Calculated properties

Compound  Space group  Functional  Result
Gd₄O₂N₃H  R3m, rhombohedral  r²SCAN  enthalpy of formation -2.15 eV/atom
HgCuRb₂Cl₆  C2/c, monoclinic  r2SCAN+rVV10  density ρ 3.91 g cm⁻³; ΔE vs. competing phases 47 meV per atom; cohesive energy 2.86 eV/atom
BiCaNa  Pnma, orthorhombic  r²SCAN  enthalpy of formation -0.81 eV/atom
Cs2FeTiO4  Cmc21  r2SCAN+U  calculated minimum direct energy gap 2.82 eV
LaHTe  P-6m2, hexagonal  r2SCAN+rVV10  V/N 22.8 Å³/atom
KZn2Sb2  I4/mmm  anisotropic Eliashberg theory in PBEsol  anisotropic Eliashberg T_c 0.2 K
Cs2AgCuBr5  P4/mmm  r2SCAN+rVV10  V/N 33.1 Å³/atom
GaSBr  P3m1  r2SCAN+rVV10  calculated difference between the minimum direct gap and the fundamental band gap of the freestanding monolayer 0.00 eV; isolated-layer ionization energy IE (work function if metallic) 6.18 eV; ΔE_vac across an isolated layer 0.77 eV; calculated bulk-to-monolayer band-gap widening 0.23 eV; net magnetic moment per unit area of a freestanding monolayer 0 μB per nm²